SevenNet-l3i5 (machine-learned potential) run on Ag5CuSn6 (space group P-3m1, #164) finished: lowest q = 0 optical phonon frequency ν_opt (minus sign if imaginary) = 31.33 cm⁻¹
PBEsol run on BAlP2 (space group R3m) finished: lowest q = 0 optical phonon frequency ν_opt (minus sign if imaginary) = 127.9 cm⁻¹, mean high-frequency relative permittivity = 9.983, long-wavelength index of refraction (isotropic average) = 3.160
PET-OMat-S (machine-learned potential) run on B27 titanium monosilicide, under uniaxial strain of -0.5% in the [010] direction finished: lowest q = 0 optical phonon frequency ν_opt (minus sign if imaginary) = 167.6 cm⁻¹
PBEsol run on InAlPBi (space group R3m, #160), same cell size and shape as InAlPSb finished: lowest q = 0 optical phonon frequency ν_opt (minus sign if imaginary) = 36.54 cm⁻¹
rVV10 run on PtO8ICl (space group R3, #146) finished: lowest q = 0 optical phonon frequency ν_opt (minus sign if imaginary) = -57.80 cm⁻¹
MACE-MPA-0 (machine-learned potential) run on ordered K0.5Rb0.5Au (space group Fm-3m, #225) finished: lowest q = 0 optical phonon frequency ν_opt (minus sign if imaginary) = 23.65 cm⁻¹
GFN1-xTB (tight binding) run on 2H-WSe2 (space group P63/mmc), at 4 GPa finished: lowest q = 0 optical phonon frequency ν_opt (minus sign if imaginary) = 34.42 cm⁻¹
CHGNet 0.3.0 (machine-learned potential) run on cubic diamond (carbon), biaxially strained by -2% in the (001) plane finished: lowest q = 0 optical phonon frequency ν_opt (minus sign if imaginary) = 1087 cm⁻¹
PBEsol run on 6H-barium titanate finished: lowest q = 0 optical phonon frequency ν_opt (minus sign if imaginary) = -94.71 cm⁻¹
PET-MAD-S 1.6 (machine-learned potential) run on rock-salt silver fluoride (space group Fm-3m, #225), under uniaxial strain of -2.4% in the [001] direction finished: lowest q = 0 optical phonon frequency ν_opt (minus sign if imaginary) = 185.2 cm⁻¹
SevenNet-l3i5 (machine-learned potential) run on zinc germanium nitride (ZnGeN2) (space group R3m, #160), same cell size and shape as ZnSiN2 finished: lowest q = 0 optical phonon frequency ν_opt (minus sign if imaginary) = 104.9 cm⁻¹
PBEsol run on SiC (space group P3m1), +2.4% biaxial strain in the (10-10) plane finished: lowest q = 0 optical phonon frequency ν_opt (minus sign if imaginary) = 159.7 cm⁻¹, mean high-frequency relative permittivity = 7.266, long-wavelength index of refraction (isotropic average) = 2.696; vs experiment: unstrained SiC (3C, F-43m): electronic permittivity = 6.52 (index squared extrapolated to zero photon energy, refractive index extrapolation); unstrained SiC (phase not stated): refractive index = 2.654